Simulation summary

MACE-MPA-0 (machine-learned potential) run on PdPt₃Se₃Te in Pm, #6 finished: lowest Γ-point phonon frequency excluding acoustic modes (imaginary reported as negative) = 33.55 cm^-1
PET-OMat-S (machine-learned potential) run on V3O2F4 in Pmn21 finished: lowest Γ-point phonon frequency excluding acoustic modes (imaginary reported as negative) = 95.15 cm^-1
vdW-DF2 run on SiO₂ in P6₂22, #180, under uniaxial strain of +1% in the [0001] direction, other dimensions fixed finished: lowest Γ-point phonon frequency excluding acoustic modes (imaginary reported as negative) = -67.96 cm^-1
DFT-PBEsol run on wurtzite GaAs in P63mc, +1.5% uniaxial strain along [0001], other dimensions held finished: lowest Γ-point phonon frequency excluding acoustic modes (imaginary reported as negative) = 55.48 cm^-1